{"formula": "orthorhombic PSeTi", "sg": "Immm", "xc": "DFT-r2SCAN", "enthalpy of formation [eV atom⁻¹]": -1.1}
{"formula": "Ag4Pt2InAl", "sg": "P-6m2", "xc": "DFT-r2SCAN", "enthalpy of formation [eV atom⁻¹]": -0.2}
{"formula": "rhombohedral LaRbSe2", "sg": "R-3m", "xc": "vdW-DF", "enthalpy of formation [eV atom⁻¹]": -2.0}
{"formula": "rhombohedral Al3B4N7", "sg": "R3m", "xc": "DFT-PBEsol", "enthalpy of formation [eV atom⁻¹]": -1.1}
{"formula": "cubic Ba2LiO6Ru", "sg": "Fm-3m", "xc": "WC", "enthalpy of formation [eV atom⁻¹]": -2.0}
{"formula": "hexagonal P2RhSc6", "sg": "P-62m", "xc": "r²SCAN+D3(BJ)-ATM", "enthalpy of formation [eV atom⁻¹]": -1.0}
{"formula": "hexagonal GeSe2Ta", "sg": "P-6m2", "xc": "LAK", "enthalpy of formation [eV atom⁻¹]": -0.4}
{"formula": "Ge6S5Se", "sg": "P-3m1", "xc": "WC", "remark": "doubtful: it includes the strain energy of another functional's geometry", "enthalpy of formation [eV atom⁻¹]": -0.3}
{"formula": "monoclinic ordered SrZr0.5Ti0.5O3", "sg": "C2/m", "xc": "DFT-PBEsol", "enthalpy of formation [eV atom⁻¹]": -3.3}
{"formula": "rhombohedral CdPb3SSe3", "sg": "R3m", "xc": "DFT (LDA)", "remark": "doubtful: it includes the strain energy of another functional's geometry", "enthalpy of formation [eV atom⁻¹]": -0.5}
{"formula": "Nb4Co3Ir5", "sg": "P2/m", "xc": "PET-OMat-S (machine-learned potential)", "enthalpy of formation [eV atom⁻¹]": -0.3}
{"formula": "hexagonal SrGa2 (strontium digallide)", "sg": "P6/mmm", "xc": "DFT-PBEsol", "enthalpy of formation [eV atom⁻¹]": -0.5}
{"formula": "tetragonal Br5ClCs2Sn", "sg": "I4mm", "xc": "DFT-r2SCAN", "enthalpy of formation [eV atom⁻¹]": -1.6}
{"formula": "MgZn3S4", "sg": "Pmm2", "xc": "DFT-HSE06", "remark": "doubtful: it includes the strain energy of another functional's geometry", "enthalpy of formation [eV atom⁻¹]": -1.1}
{"formula": "orthorhombic In2SSe2", "sg": "Imm2", "xc": "DFT-r2SCAN", "enthalpy of formation [eV atom⁻¹]": -0.7}
{"formula": "double perovskite La2LiNbO6", "xc": "r²SCAN+D3(BJ)", "enthalpy of formation [eV atom⁻¹]": -3.4}
{"formula": "rhombohedral CrInO2", "sg": "R-3m", "xc": "DFT-r2SCAN", "enthalpy of formation [eV atom⁻¹]": -1.9}
{"formula": "Pb4HgSe3Te2", "sg": "R3m", "xc": "optB88-vdW", "remark": "doubtful: it includes the strain energy of another functional's geometry", "enthalpy of formation [eV atom⁻¹]": -0.4}
{"formula": "monoclinic C5NY4Zr2", "sg": "Cm", "xc": "DFT-PBEsol", "enthalpy of formation [eV atom⁻¹]": -0.6}
{"formula": "orthorhombic Ca2NiPdZn", "sg": "Imm2", "xc": "DFT (LDA)", "enthalpy of formation [eV atom⁻¹]": -0.5}
{"formula": "rhombohedral I6SnZr", "sg": "R-3", "xc": "DFT (LDA)", "remark": "doubtful: it includes the strain energy of another functional's geometry", "enthalpy of formation [eV atom⁻¹]": -1.1}
{"formula": "tetragonal Ge2LaNiSi", "sg": "I4mm", "xc": "MS0", "remark": "doubtful: it includes the strain energy of another functional's geometry", "enthalpy of formation [eV atom⁻¹]": -0.6}
{"formula": "SrGeCl6", "sg": "Fm-3m", "xc": "DFT-r2SCAN", "enthalpy of formation [eV atom⁻¹]": -1.5}
{"formula": "trigonal Ag2At6InLi3", "sg": "P31m", "xc": "DFT-HSE06", "enthalpy of formation [eV atom⁻¹]": -1.0}
{"formula": "orthorhombic GaN6Sc4Y", "sg": "Pmmm", "xc": "DFT-PBEsol", "enthalpy of formation [eV atom⁻¹]": -1.6}
{"formula": "rhombohedral As2BeK2Rb2", "sg": "R-3m", "xc": "TM", "enthalpy of formation [eV atom⁻¹]": -0.4}
{"formula": "monoclinic S3Se2TeTl3Y3", "sg": "Cm", "xc": "DFT-r2SCAN", "enthalpy of formation [eV atom⁻¹]": -1.6}
{"formula": "WS3", "sg": "Pmma", "xc": "DFT-r2SCAN", "enthalpy of formation [eV atom⁻¹]": -0.2}
{"formula": "tetragonal BaCu2P2", "sg": "P4/nmm", "xc": "DFT-PBEsol", "enthalpy of formation [eV atom⁻¹]": -0.6}
{"formula": "Ag4SnSb", "sg": "P4/mmm", "xc": "OFR2", "enthalpy of formation [eV atom⁻¹]": 0.1}
{"formula": "orthorhombic Ag2Cu3Sr", "sg": "Imm2", "xc": "DFT-r2SCAN", "enthalpy of formation [eV atom⁻¹]": 0.1}
{"formula": "cubic La3OY", "sg": "Pm-3m", "xc": "WC", "enthalpy of formation [eV atom⁻¹]": -1.2}